r²SCAN run on Pb₄SSeTe₂ (C2/m), (010) surface plane, 6.6 Å film (remark: doubtful: it includes the strain energy of another functional's geometry) finished: surface energy = 0.53 J/m2
SevenNet-0 (machine-learned potential) run on MgZn3S4 (Pmn21), (100) surface, 9.6 Å film finished: surface energy = 0.47 J/m2